Calculated properties

| Formula | Case | Theory | Remark | Mean bond length of Ti [Å] | Shortest bond of Ti [Å] | Effective coordination number of Ti | Largest displacement of Ti from its ideal site [Å] | Mean bond length of Zr [Å] | Shortest bond of Zr [Å] |
|---|---|---|---|---|---|---|---|---|---|
| a (101) superlattice of rutile TiO2 and ZrO2 | 1 and 3 cation planes in turn, stress-free, space group Pc | r²SCAN+rVV10 | not checked against measurements | 1.946 | 1.866 | 5.3 | 0.17 | 2.097 | 2.075 |